DFT results

LDA run on C₉H₅F₃MoO₃ (#1), at 4 GPa finished: computed E_gap = 3.07 eV
LDA run on Ni1 Si3 Zr1 (#65), at 6 GPa finished: computed E_gap = 0.00 eV
vdW-DF-C09 run on Co1 Ge1 Zr2 (#11) finished: computed E_gap = 0.00 eV
r²SCAN run on Pb4 S3 Se3 Sn2 (#8), biaxial ε_∥ = -1%, (100) plane finished: computed E_gap = 0.43 eV
r²SCAN+rVV10+SOC run on Hf1 K2 Li2 S4 (#12), sheared by +3.38% between the [010] and [001] axes finished: computed E_gap = 1.86 eV
r²SCAN run on Ga2 Se2 Te1 (#160) finished: computed E_gap = 0.00 eV
PBEsol+D3(BJ) run on Cl6 In1 Tl1 (#5) finished: computed E_gap = 2.51 eV
r²SCAN+D4 run on C₂₂H₂₄S₂ (#2), at 1.5 GPa finished: computed E_gap = 2.66 eV
r²SCAN run on As3 P1 Si2 Zn2 (#5) finished: computed E_gap = 1.43 eV
PBEsol run on K2LiAg3V2O8 (P-4), -1% biaxial strain in the (001) plane finished: computed E_gap = 1.68 eV
WC run on GeSiO4 (C2221) finished: computed E_gap = 4.41 eV
HSE06 run on Fe2 N1 Ni1 Pt1 (#123) finished: computed E_gap = 0.00 eV
DD-RSH-CAM run on SrZrSbPO8 (Cm), on the lattice of SrZrSbAsO8 finished: computed E_gap = 6.98 eV
LDA run on YNiIn (P-62m) finished: computed E_gap = 0.00 eV
r²SCAN run on Pb3 S4 Sn1 (#15), [001] axis strained uniaxially by -1% finished: computed E_gap = 0.24 eV
r²SCAN run on ordered W₀.₇₅Mo₀.₂₅O₃ (#107), [100] axis strained uniaxially by +2.4% finished: computed E_gap = 0.65 eV